formula	symmetry	case	theory	optical dielectric constant	observed
orthorhombic bismuth tantalate	-	-	r²SCAN+D3	5.39	-
fluorite cadmium fluoride	Fm-3m	r2SCAN-optimized structure	r²SCAN with independent particles and HSE06's gap	2.52	electronic permittivity 2.4 (fluorite)
tetragonal BaNd2ZnO5	I4/mcm	at the r2SCAN+D4 geometry	r2SCAN	4.45	-
CaTe2O5	P21/c	-	HSEsol	3.42	-